DFT results

Within GFN1-xTB (tight binding), ordered Ga0.5Al0.5P (space group P-4m2) is found to have a volume of 22.0 Å³ per atom.